Simulation summary

Si, nearest-neighbor Ga_{Si}–Mn_{i} pair, charge +1, spin 5/2, about C3v symmetry, nucleus: Si with 3 Si at 2.35 to 2.40 Å, 1 Ga at 2.49 Å and 1 Mn at 2.71 Å, 2.71 Å from the atom with the most spin, mean of 3 alike by DD-PBE0 on HSE06 geometries (remark: the isotropic part lacks core polarization) -> isotropic part of the ²⁹Si hyperfine tensor -5.21 MHz, anisotropic part b of the silicon-29 hyperfine interaction (where A∥ = a + 2b) -1.91 MHz
alpha-quartz SiO2 (P3221), Al on Si's site next to Ga on Si's site, charge -1, spin 1/2, about C1 symmetry, nucleus: Si with 4 O at 1.58 to 1.62 Å, 3.4 Å from the atom with the most spin by DD-PBE0 on HSE06 geometries (remark: the isotropic part lacks core polarization) -> isotropic part of the ²⁹Si hyperfine tensor 0.74 MHz, anisotropic part b of the silicon-29 hyperfine interaction (where A∥ = a + 2b) -0.38 MHz
β-Si3N4 (P6_3/m), nearest-neighbor Mg_{Si}–Ti_{Si} pair, charge -1, spin 1/2, about C1 symmetry, nucleus: Si with 4 N at 1.72 to 1.74 Å, 1.74 Å from the atom with the most spin, the lower in isotropic coupling's size of 2 such by PBEsol on HSE06 geometries (remark: the isotropic part lacks core polarization) -> isotropic part of the ²⁹Si hyperfine tensor 19.0 MHz, anisotropic part b of the silicon-29 hyperfine interaction (where A∥ = a + 2b) 0.45 MHz
3C-SiC (F-43m), Ni on Si's site, 3C polytype, charge +1, spin 1/2, about C3v symmetry, nucleus: Si with 4 C at 1.87 to 1.89 Å, 3.13 Å from the atom with the most spin, mean of 3 alike by PBEsol on HSE06 geometries (remark: the isotropic part lacks core polarization) -> isotropic part of the ²⁹Si hyperfine tensor -11.6 MHz, anisotropic part b of the silicon-29 hyperfine interaction (where A∥ = a + 2b) -1.99 MHz